Relaxed structures from a DFT study of these cases:
- a 2-atom Nb cluster on Ir(111)
- a single Nb adatom on Ir(111)
- a 3-atom Nb cluster on Ir(111)
- a 4-atom Nb cluster on Ir(111)
- a 5-atom Nb cluster on Ir(111)
- a 6-atom Nb cluster on Ir(111)

They can include metastable forms and reference structures, such as a clean host or a free molecule. Learned potentials proposed many of the starting structures, and made any amorphous part.

A slab (Ir64Nb6, net moment 0.1 μB), relaxed in r2SCAN+rVV10 with the first 32 atoms held:
70
Lattice="10.8442 0 0 5.4221 9.3913 0 0 0 25.1" pbc="T T F"
Ir 1.356 0.783 2
Ir 4.067 0.783 2
Ir 6.778 0.783 2
Ir 9.489 0.783 2
Ir 2.711 3.13 2
Ir 5.422 3.13 2
Ir 8.133 3.13 2
Ir 10.844 3.13 2
Ir 4.067 5.478 2
Ir 6.778 5.478 2
Ir 9.489 5.478 2
Ir 12.2 5.478 2
Ir 5.422 7.826 2
Ir 8.133 7.826 2
Ir 10.844 7.826 2
Ir 13.555 7.826 2
Ir 2.711 1.565 4.214
Ir 5.422 1.565 4.214
Ir 8.133 1.565 4.214
Ir 10.844 1.565 4.214
Ir 4.067 3.913 4.214
Ir 6.778 3.913 4.214
Ir 9.489 3.913 4.214
Ir 12.2 3.913 4.214
Ir 5.422 6.261 4.214
Ir 8.133 6.261 4.214
Ir 10.844 6.261 4.214
Ir 13.555 6.261 4.214
Ir 6.778 8.609 4.214
Ir 9.489 8.609 4.214
Ir 12.2 8.609 4.214
Ir 14.911 8.609 4.214
Ir 5.423 0.007 6.392
Ir 10.84 0.003 6.405
Ir 1.357 2.34 6.389
Ir 4.074 2.349 6.4
Ir 6.79 2.341 6.396
Ir 9.499 2.336 6.38
Ir 2.717 4.692 6.404
Ir 5.426 4.689 6.4
Ir 8.128 4.692 6.392
Ir 10.834 4.693 6.395
Ir 4.074 7.047 6.389
Ir 9.486 7.045 6.404
Ir 6.775 7.064 6.379
Ir 12.197 7.054 6.395
Ir 8.114 9.384 6.379
Ir 13.571 9.388 6.381
Ir 4.041 0.79 8.615
Ir 6.741 0.76 8.624
Ir 2.708 3.152 8.579
Ir 8.135 3.174 8.624
Ir 10.874 3.178 8.618
Ir 4.046 5.47 8.579
Ir 6.759 5.496 8.615
Ir 9.489 5.507 8.604
Ir 12.191 5.484 8.57
Ir 8.134 7.826 8.579
Ir 10.82 7.812 8.604
Ir 13.529 7.776 8.619
Ir 1.417 0.831 8.675
Ir 9.447 0.807 8.661
Ir 5.411 7.749 8.674
Ir 5.409 3.137 8.853
Nb 5.588 9.296 10.527
Nb 5.471 1.364 10.722
Nb 9.515 2.503 10.722
Nb 6.976 3.971 10.722
Nb 13.435 9.292 10.722
Nb 7.476 1.944 12.264

A slab (Ir64Nb6, net moment 2.7 μB), relaxed in RPBE with the first 32 atoms held:
70
Lattice="10.9924 0 0 5.4962 9.5197 0 0 0 25.4431" pbc="T T F"
Ir 1.375 0.794 2.027
Ir 4.122 0.794 2.027
Ir 6.871 0.794 2.027
Ir 9.619 0.794 2.027
Ir 2.748 3.173 2.027
Ir 5.496 3.173 2.027
Ir 8.244 3.173 2.027
Ir 10.992 3.173 2.027
Ir 4.122 5.553 2.027
Ir 6.871 5.553 2.027
Ir 9.619 5.553 2.027
Ir 12.367 5.553 2.027
Ir 5.496 7.933 2.027
Ir 8.244 7.933 2.027
Ir 10.992 7.933 2.027
Ir 13.74 7.933 2.027
Ir 2.748 1.586 4.272
Ir 5.496 1.586 4.272
Ir 8.244 1.586 4.272
Ir 10.992 1.586 4.272
Ir 4.122 3.966 4.272
Ir 6.871 3.966 4.272
Ir 9.619 3.966 4.272
Ir 12.367 3.966 4.272
Ir 5.496 6.347 4.272
Ir 8.244 6.347 4.272
Ir 10.992 6.347 4.272
Ir 13.74 6.347 4.272
Ir 6.871 8.727 4.272
Ir 9.619 8.727 4.272
Ir 12.367 8.727 4.272
Ir 15.115 8.727 4.272
Ir 2.732 0.001 6.483
Ir 5.496 0 6.481
Ir 8.261 0.001 6.483
Ir 10.993 0.005 6.473
Ir 4.113 2.393 6.483
Ir 6.879 2.393 6.482
Ir 9.63 2.387 6.484
Ir 12.354 2.387 6.484
Ir 5.496 4.745 6.458
Ir 10.992 4.746 6.484
Ir 8.249 4.757 6.473
Ir 13.736 4.757 6.473
Ir 6.883 7.147 6.458
Ir 9.611 7.125 6.482
Ir 12.373 7.125 6.482
Ir 15.102 7.147 6.458
Ir 4.141 0.783 8.681
Ir 6.853 0.783 8.681
Ir 5.496 3.16 8.692
Ir 4.179 5.586 8.726
Ir 6.814 5.586 8.726
Ir 5.496 7.867 8.726
Ir 8.256 7.94 8.692
Ir 13.729 7.94 8.692
Ir 10.993 7.954 8.681
Ir 1.433 0.784 8.827
Ir 9.56 0.783 8.828
Ir 2.786 3.127 8.828
Ir 8.207 3.127 8.827
Ir 9.64 5.609 8.827
Ir 12.346 5.609 8.828
Ir 10.992 3.173 8.86
Nb 2.872 4.831 10.678
Nb 8.121 4.834 10.678
Nb 5.5 9.376 10.678
Nb 9.622 2.382 11.031
Nb 12.36 2.383 11.034
Nb 10.992 4.755 11.033

A slab (Ir64Nb6, net moment 2 μB), relaxed in PBEsol with the first 32 atoms held:
70
Lattice="10.834 0 0 5.417 9.3825 0 0 0 25.0764" pbc="T T F"
Ir 1.355 0.782 1.998
Ir 4.063 0.782 1.998
Ir 6.772 0.782 1.998
Ir 9.48 0.782 1.998
Ir 2.708 3.127 1.998
Ir 5.417 3.127 1.998
Ir 8.125 3.127 1.998
Ir 10.834 3.127 1.998
Ir 4.063 5.473 1.998
Ir 6.772 5.473 1.998
Ir 9.48 5.473 1.998
Ir 12.188 5.473 1.998
Ir 5.417 7.819 1.998
Ir 8.125 7.819 1.998
Ir 10.834 7.819 1.998
Ir 13.542 7.819 1.998
Ir 2.708 1.564 4.21
Ir 5.417 1.564 4.21
Ir 8.125 1.564 4.21
Ir 10.834 1.564 4.21
Ir 4.063 3.909 4.21
Ir 6.772 3.909 4.21
Ir 9.48 3.909 4.21
Ir 12.189 3.909 4.21
Ir 5.417 6.255 4.21
Ir 8.125 6.255 4.21
Ir 10.834 6.255 4.21
Ir 13.542 6.255 4.21
Ir 6.772 8.601 4.21
Ir 9.48 8.601 4.21
Ir 12.188 8.601 4.21
Ir 14.897 8.601 4.21
Ir 2.696 0 6.393
Ir 5.417 0 6.39
Ir 8.138 0 6.393
Ir 10.834 0.005 6.385
Ir 4.057 2.356 6.393
Ir 6.777 2.356 6.393
Ir 9.49 2.351 6.392
Ir 12.178 2.352 6.392
Ir 5.417 4.678 6.373
Ir 8.13 4.689 6.385
Ir 10.834 4.679 6.392
Ir 13.538 4.689 6.385
Ir 6.783 7.044 6.373
Ir 9.474 7.026 6.392
Ir 12.194 7.026 6.393
Ir 14.885 7.044 6.373
Ir 4.08 0.772 8.561
Ir 6.755 0.772 8.561
Ir 5.417 3.117 8.575
Ir 4.115 5.503 8.597
Ir 6.719 5.503 8.597
Ir 5.417 7.758 8.597
Ir 8.135 7.824 8.575
Ir 10.834 7.838 8.561
Ir 13.534 7.824 8.575
Ir 1.41 0.775 8.683
Ir 9.425 0.774 8.684
Ir 2.742 3.083 8.684
Ir 8.091 3.083 8.684
Ir 10.834 3.128 8.711
Ir 9.502 5.525 8.683
Ir 12.167 5.525 8.684
Nb 2.821 4.755 10.533
Nb 8.015 4.758 10.533
Nb 5.421 9.254 10.533
Nb 9.483 2.348 10.869
Nb 12.184 2.348 10.871
Nb 10.833 4.686 10.87

A slab (Ir64Nb6), relaxed in RPBE with the first 32 atoms held:
70
Lattice="10.9924 0 0 5.4962 9.5197 0 0 0 25.4431" pbc="T T F"
Ir 1.375 0.794 2.027
Ir 4.122 0.794 2.027
Ir 6.871 0.794 2.027
Ir 9.619 0.794 2.027
Ir 2.748 3.173 2.027
Ir 5.496 3.173 2.027
Ir 8.244 3.173 2.027
Ir 10.992 3.173 2.027
Ir 4.122 5.553 2.027
Ir 6.871 5.553 2.027
Ir 9.619 5.553 2.027
Ir 12.367 5.553 2.027
Ir 5.496 7.933 2.027
Ir 8.244 7.933 2.027
Ir 10.992 7.933 2.027
Ir 13.74 7.933 2.027
Ir 2.748 1.586 4.272
Ir 5.496 1.586 4.272
Ir 8.244 1.586 4.272
Ir 10.992 1.586 4.272
Ir 4.122 3.966 4.272
Ir 6.871 3.966 4.272
Ir 9.619 3.966 4.272
Ir 12.367 3.966 4.272
Ir 5.496 6.347 4.272
Ir 8.244 6.347 4.272
Ir 10.992 6.347 4.272
Ir 13.74 6.347 4.272
Ir 6.871 8.727 4.272
Ir 9.619 8.727 4.272
Ir 12.367 8.727 4.272
Ir 15.115 8.727 4.272
Ir 5.499 0.008 6.477
Ir 10.987 0.003 6.487
Ir 1.375 2.37 6.475
Ir 4.131 2.381 6.485
Ir 6.884 2.372 6.479
Ir 9.629 2.367 6.464
Ir 2.754 4.756 6.486
Ir 5.499 4.752 6.485
Ir 8.239 4.753 6.477
Ir 10.982 4.756 6.478
Ir 4.131 7.143 6.476
Ir 9.615 7.142 6.488
Ir 6.867 7.16 6.465
Ir 12.364 7.151 6.478
Ir 8.226 9.513 6.466
Ir 13.757 9.517 6.464
Ir 4.098 0.803 8.733
Ir 6.832 0.768 8.745
Ir 2.744 3.196 8.691
Ir 8.247 3.219 8.745
Ir 11.021 3.222 8.737
Ir 4.1 5.545 8.691
Ir 6.85 5.57 8.733
Ir 9.619 5.584 8.715
Ir 12.358 5.558 8.68
Ir 8.247 7.932 8.691
Ir 10.966 7.917 8.715
Ir 13.713 7.884 8.738
Ir 1.438 0.842 8.799
Ir 9.572 0.82 8.778
Ir 5.486 7.853 8.799
Ir 5.48 3.183 8.986
Nb 5.65 9.431 10.659
Nb 5.564 1.391 10.865
Nb 9.636 2.523 10.859
Nb 7.073 4.006 10.865
Nb 13.625 9.433 10.859
Nb 7.586 1.967 12.422

A slab (Ir64Nb6), relaxed in PBEsol with the first 32 atoms held:
70
Lattice="10.834 0 0 5.417 9.3825 0 0 0 25.0764" pbc="T T F"
Ir 1.355 0.782 1.998
Ir 4.063 0.782 1.998
Ir 6.772 0.782 1.998
Ir 9.48 0.782 1.998
Ir 2.708 3.127 1.998
Ir 5.417 3.127 1.998
Ir 8.125 3.127 1.998
Ir 10.834 3.127 1.998
Ir 4.063 5.473 1.998
Ir 6.772 5.473 1.998
Ir 9.48 5.473 1.998
Ir 12.188 5.473 1.998
Ir 5.417 7.819 1.998
Ir 8.125 7.819 1.998
Ir 10.834 7.819 1.998
Ir 13.542 7.819 1.998
Ir 2.708 1.564 4.21
Ir 5.417 1.564 4.21
Ir 8.125 1.564 4.21
Ir 10.834 1.564 4.21
Ir 4.063 3.909 4.21
Ir 6.772 3.909 4.21
Ir 9.48 3.909 4.21
Ir 12.189 3.909 4.21
Ir 5.417 6.255 4.21
Ir 8.125 6.255 4.21
Ir 10.834 6.255 4.21
Ir 13.542 6.255 4.21
Ir 6.772 8.601 4.21
Ir 9.48 8.601 4.21
Ir 12.188 8.601 4.21
Ir 14.897 8.601 4.21
Ir 5.419 0.005 6.388
Ir 10.831 0.002 6.398
Ir 1.357 2.337 6.386
Ir 4.07 2.347 6.395
Ir 6.781 2.34 6.39
Ir 9.491 2.335 6.373
Ir 2.713 4.689 6.398
Ir 5.419 4.684 6.395
Ir 8.122 4.688 6.388
Ir 10.825 4.689 6.391
Ir 4.071 7.039 6.386
Ir 9.477 7.038 6.4
Ir 12.185 7.046 6.391
Ir 6.769 7.055 6.378
Ir 8.109 9.376 6.379
Ir 13.558 9.378 6.373
Ir 4.04 0.791 8.604
Ir 6.737 0.761 8.608
Ir 9.436 0.807 8.639
Ir 2.706 3.149 8.569
Ir 8.126 3.168 8.607
Ir 10.862 3.172 8.608
Ir 4.043 5.465 8.569
Ir 6.752 5.488 8.604
Ir 9.48 5.5 8.596
Ir 12.18 5.478 8.561
Ir 8.127 7.818 8.571
Ir 10.811 7.806 8.596
Ir 13.518 7.772 8.608
Ir 1.412 0.827 8.664
Ir 5.407 7.746 8.664
Ir 5.406 3.134 8.831
Nb 5.554 9.303 10.519
Nb 5.479 1.37 10.711
Nb 9.505 2.491 10.701
Nb 6.969 3.953 10.711
Nb 13.429 9.288 10.701
Nb 7.466 1.945 12.205
